Computed values

Pd3In(10-10) in P63/mmc, 9.8 Å film
functional: DFT-r2SCAN
work function φ: 4.7 eV

HfPt3Pd4 in C2/m, Ta-for-Hf substitution, 1 in 4
functional: DFT-PBEsol
remark: doubtful: it relaxed to a cell whose proportions differ from the given one's by over 8%
substitutional energy: 1.1 eV

SrTe3(100) in P-421m, 3.9 Å film
functional: DFT (LDA)
ionization potential (IP): 4.7 eV

Cr6GaGe in Pm-3, Pb-for-Ga substitution, 1 in 4
functional: DFT-r2SCAN
a-axis lattice constant: 4.588 Å
average distance from the impurity site to the 12 nearest atoms: 2.669 Å
volumetric strain based on volume per atom: 2.542 %

Zr6MoRh in I4/mmm
functional: WC
remark: doubtful: it includes the strain energy of another functional's geometry
formation energy: -0.2 eV per atom

Rh2Pt3 in I4/mmm
functional: AM05
remark: doubtful: it includes the strain energy of another functional's geometry
formation energy: 0.0 eV per atom

Li2NiO2(0001) in P-3m1, 4.9 Å film
functional: PBEsol+U
highest spin moment of any atom: 1.686 μB

Sc4C3 in I-43d
functional: DFT-HSE06
a-axis lattice constant: 7.205 Å
measured: a = 7.207 Å (cubic, anti-Th3P4 type, carbon-rich side, in equilibrium with higher carbide, diffraction)

AgIn5S4Se4 in P-42m, As-for-Se substitution, 1 in 8
functional: vdW-DF2
remark: doubtful: it includes the strain energy of another functional's geometry
substitutional energy: 1.2 eV

Zr6N2O in Pnnm, neutral O vacancy, 36-atom cell, from the pure elements
functional: DFT-HSE06
remark: doubtful: it includes the strain energy of another functional's geometry
formation energy E_f: 5.3 eV

Zr2TaAu2 in I4/mmm
functional: HSE12
volume: 19 Å^3/atom

MgSn2O3 in Pmmn, sheet, 1 layer
functional: HSE06+D3
calculated minimum direct band gap: 3.493 eV

KInF3 in R-3
functional: DFT-r2SCAN
bulk modulus B0: 35 GPa

YAsO in Cm, Cl-for-O substitution, 1 in 10
functional: TM
remark: doubtful: it includes the strain energy of another functional's geometry
substitutional energy: 3.9 eV

Bi2Sb4SeTe8, neutral Se-on-Sb antisite (site 3 of 4) in a sheet, 30-atom cell
functional: r2SCAN+D3(BJ)-ATM
remark: doubtful
work function φ: 5.1 eV

Mg2Nb2O7 in P-1
functional: DFT-HSE06
a-axis lattice constant: 5.279 Å
lattice parameter b: 5.400 Å
lattice constant c: 10.38 Å